[harmonic transition-state theory on rev-vdW-DF2] Ni(CH2CHCH2)2* → Ni(CH2CHCH2)(CH2CHCH)* + H* on Cl-precovered Ni/Si-terminated NiSi(111) (5.2 Cl/nm²), simulation cell of 1.16 nm² in the surface plane (remark: this method missed its lab check on clean surfaces' barriers; the layer rearranges into a higher form than its reference, and a lower one may exist; the barrier may be too high, as the path starts above the reactants' lowest state; the search may have missed a lower arrangement of the layer; may be too fast, as any rise to the separated fragments isn't counted): log10 of the rate constant of the forward reaction in s⁻¹ at 200 °C = 0.9, log10 of the rate constant of the forward reaction in s⁻¹ at 300 °C = 2.9, log10 of the rate constant of the forward reaction in s⁻¹ at 400 °C = 4.3
[harmonic transition-state theory on optB88-vdW//rev-vdW-DF2] the reaction TaF5* → TaF4* + F* on Al-terminated Al3Ta(110) precovered with 2.9 I per nm², 1.4 nm² cell (remark: the same calculation in rev-vdW-DF2 missed its lab check on clean surfaces' barriers; an adsorbed state may be short-lived): log10 of the rate constant of the forward reaction in s⁻¹ at 200 °C = 12.0, log10 of the rate constant of the forward reaction in s⁻¹ at 300 °C = 12.1, log10 of the rate constant of the forward reaction in s⁻¹ at 400 °C = 12.2
[harmonic transition-state theory on rev-vdW-DF2] dissociation of adsorbed Al(CH3)3 into adsorbed Al(CH3)2 and adsorbed CH3 on Mo(110) bearing 2.3 acetylacetonate ligands per nm², 1.75 nm² cell, acac: acetylacetonate (remark: this method missed its lab check on clean surfaces' barriers; the layer has a lower arrangement that the search missed; may be too fast, as any rise to the separated fragments isn't counted): log10 of the rate constant of the forward reaction in s⁻¹ at 200 °C = 11.4, log10 of the rate constant of the forward reaction in s⁻¹ at 300 °C = 11.7, log10 of the rate constant of the forward reaction in s⁻¹ at 400 °C = 12.0, log10 of the unblocked reaction probability per gas-surface encounter at 300 °C (no blocking by the layer) = 0.0
[harmonic transition-state theory on optB88-vdW//rev-vdW-DF2] reaction SiH3CH3* → CH3* + SiH3* on Si-terminated C54-TiSi2(111) precovered with 10.3 CH3 per nm², simulation cell of 1.36 nm² in the surface plane (remark: the same calculation in rev-vdW-DF2 missed its lab check on clean surfaces' barriers; the surface itself rearranges; the layer rearranges into a lower form than its reference; the layer has a lower arrangement that the search missed; counts from the reactant's rearranged layer; may include a further rebuilding of the surface; the barrier may be too low, as DFT didn't follow the whole path): log10 of the rate constant of the forward reaction in s⁻¹ at 200 °C = -18.6, log10 of the rate constant of the forward reaction in s⁻¹ at 300 °C = -13.1, log10 of the rate constant of the forward reaction in s⁻¹ at 400 °C = -9.2
[harmonic transition-state theory on r²SCAN+rVV10//rev-vdW-DF2] the reaction Rh(MeCp)(chd)* → Rh(MeCp)* + chd* on Rh(211), chd: 1,3-cyclohexadiene (remark: the same calculation in rev-vdW-DF2 missed its lab check on barriers; an adsorbate's ring lies on the surface, and has nearly left its metal; DFT didn't follow the whole path; the slab's lower magnetic state isn't used): log10 of the rate constant of the forward reaction in s⁻¹ at 200 °C = 11.8, log10 of the rate constant of the forward reaction in s⁻¹ at 300 °C = 12.0, log10 of the rate constant of the forward reaction in s⁻¹ at 400 °C = 12.2, log10 of the site-normalized backward rate constant in s⁻¹ at unit coverages, 300 °C = -7.8
[harmonic transition-state theory on RPBE//rev-vdW-DF2] SiH_ads → H_ads + Si_ads on the (100) surface of iridium: log10 of the rate constant of the forward reaction in s⁻¹ at 200 °C = 4.5, log10 of the rate constant of the forward reaction in s⁻¹ at 300 °C = 6.0, log10 of the rate constant of the forward reaction in s⁻¹ at 400 °C = 7.1, log10 of the site-normalized backward rate constant in s⁻¹ at unit coverages, 300 °C = 5.4
[harmonic transition-state theory on rev-vdW-DF2] elementary step Al(CH3)2* → Al(CH3)* + CH3* over Al/Cu-terminated CuAl2(101) (θ phase) (remark: this method missed its lab check on barriers): log10 of the rate constant of the forward reaction in s⁻¹ at 200 °C = 6.3, log10 of the rate constant of the forward reaction in s⁻¹ at 300 °C = 7.3, log10 of the rate constant of the forward reaction in s⁻¹ at 400 °C = 7.9, log10 of the site-normalized backward rate constant in s⁻¹ at unit coverages, 300 °C = 7.0
[harmonic transition-state theory on optB88-vdW//rev-vdW-DF2] reaction Al(acac)Cl* → AlCl* + acac* on Al-terminated NiAl(100), acac: acetylacetonate (remark: the same calculation in rev-vdW-DF2 missed its lab check on barriers; the saddle has no imaginary mode on a rigid slab): log10 of the rate constant of the forward reaction in s⁻¹ at 200 °C = 2.5, log10 of the rate constant of the forward reaction in s⁻¹ at 300 °C = 4.5, log10 of the rate constant of the forward reaction in s⁻¹ at 400 °C = 5.8, log10 of the site-normalized backward rate constant in s⁻¹ at unit coverages, 300 °C = 5.1
[harmonic transition-state theory on optB88-vdW//rev-vdW-DF2] Hf(NH)F* fragmentation step giving HfF* + NH* on a HfN(100) slab with an Hf/N mixed termination (remark: the same calculation in rev-vdW-DF2 missed its lab check on barriers; the saddle has no imaginary mode on a rigid slab): log10 of the rate constant of the forward reaction in s⁻¹ at 200 °C = -14.4, log10 of the rate constant of the forward reaction in s⁻¹ at 300 °C = -9.5, log10 of the rate constant of the forward reaction in s⁻¹ at 400 °C = -6.2, log10 of the site-normalized backward rate constant in s⁻¹ at unit coverages, 300 °C = 9.3
[harmonic transition-state theory on optB88-vdW//rev-vdW-DF2] the reaction Al(N(CH3)2)F* → Al(N(CH3)2)* + F* on Al-terminated D023-ZrAl3(110) (remark: the same calculation in rev-vdW-DF2 missed its lab check on barriers): log10 of the rate constant of the forward reaction in s⁻¹ at 200 °C = 5.1, log10 of the rate constant of the forward reaction in s⁻¹ at 300 °C = 6.4, log10 of the rate constant of the forward reaction in s⁻¹ at 400 °C = 7.3, log10 of the site-normalized backward rate constant in s⁻¹ at unit coverages, 300 °C = 11.2
[harmonic transition-state theory on RPBE//rev-vdW-DF2] surface scission of the Co–CH3NC(CH3)NCH2 bond, Co(CH3NC(CH3)NCH2)* → Co* + CH3NC(CH3)NCH2*, on CoSi2(110) with mixed Co/Si termination (remark: an earlier saddle may be higher): log10 of the rate constant of the forward reaction in s⁻¹ at 200 °C = 11.0, log10 of the rate constant of the forward reaction in s⁻¹ at 300 °C = 11.4, log10 of the rate constant of the forward reaction in s⁻¹ at 400 °C = 11.7, log10 of the site-normalized backward rate constant in s⁻¹ at unit coverages, 300 °C = 4.1
[harmonic transition-state theory on r²SCAN+rVV10//rev-vdW-DF2] the reaction Al(CH3CH(CH2)CH3)3F* → Al(CH3CH(CH2)CH3)3* + F* on Al/Ru-terminated RuAl(110) (remark: the same calculation in rev-vdW-DF2 missed its lab check on barriers; the slab's lower magnetic state isn't used): log10 of the rate constant of the forward reaction in s⁻¹ at 200 °C = 7.9, log10 of the rate constant of the forward reaction in s⁻¹ at 300 °C = 8.7, log10 of the rate constant of the forward reaction in s⁻¹ at 400 °C = 9.2, log10 of the site-normalized backward rate constant in s⁻¹ at unit coverages, 300 °C = 5.9
[harmonic transition-state theory on rev-vdW-DF2] CH3CH2CH3* → CH3CH2CH2* + H* on Al/Cu-terminated η2-CuAl(001) (axes b < c < a) (remark: this method missed its lab check on barriers): log10 of the rate constant of the forward reaction in s⁻¹ at 200 °C = -1.2, log10 of the rate constant of the forward reaction in s⁻¹ at 300 °C = 1.0, log10 of the rate constant of the forward reaction in s⁻¹ at 400 °C = 2.6, log10 of the site-normalized backward rate constant in s⁻¹ at unit coverages, 300 °C = 0.6, log10 of the fraction of gas-phase collisions with the surface that lead to reaction at 300 °C = -11.5
[harmonic transition-state theory on r²SCAN+rVV10//rev-vdW-DF2] reaction Pt(CH3)3(Cp)* → Pt(CH3)3* + (Cp)* on Si-terminated PtSi(011) (axes b < a < c) precovered with 5.7 I per nm², simulation cell of 1.58 nm² in the surface plane (remark: the same calculation in rev-vdW-DF2 missed its lab check on clean surfaces' barriers; the surface itself rearranges; the layer rearranges into a higher form than its reference, and a lower one may exist; may be too fast, as any rise to the separated fragments isn't counted): log10 of the rate constant of the forward reaction in s⁻¹ at 200 °C = -1.0, log10 of the rate constant of the forward reaction in s⁻¹ at 300 °C = 1.2, log10 of the rate constant of the forward reaction in s⁻¹ at 400 °C = 2.7, log10 of the unblocked reaction probability per gas-surface encounter at 300 °C (no blocking by the layer) = -12.7
[harmonic transition-state theory on optB88-vdW//rev-vdW-DF2] the reaction MoBr* → Mo* + Br* on Si-terminated Mo3Si(110) precovered with 14.8 Si per nm², 1.35 nm² cell (remark: the same calculation in rev-vdW-DF2 missed its lab check on clean surfaces' barriers; the surface itself rearranges; the layer has a lower arrangement that the search missed; the layer rearranges into a higher form than its reference, and a lower one may exist): log10 of the rate constant of the forward reaction in s⁻¹ at 200 °C = 3.6, log10 of the rate constant of the forward reaction in s⁻¹ at 300 °C = 5.1, log10 of the rate constant of the forward reaction in s⁻¹ at 400 °C = 6.1, log10 of the site-normalized backward rate constant in s⁻¹ at unit coverages, 300 °C = 10.8
[harmonic transition-state theory on optB88-vdW//rev-vdW-DF2] the reaction Pt(MeCp)* + O* → Pt* + cyclo[C(CH3)(O)CHCHCHCH]* on Pt(111) (remark: the same calculation in rev-vdW-DF2 missed its lab check on barriers; the saddle is only one stage's, and another may be higher; the barrier may be too low, as DFT didn't follow the whole path; DFT didn't follow the whole path): log10 of the forward rate constant in s⁻¹ at 200 °C, per site at unit coverages = -2.6, log10 of the forward rate constant in s⁻¹ at 300 °C, per site at unit coverages = -0.2, log10 of the forward rate constant in s⁻¹ at 400 °C, per site at unit coverages = 1.5, log10 of the site-normalized backward rate constant in s⁻¹ at unit coverages, 300 °C = 5.1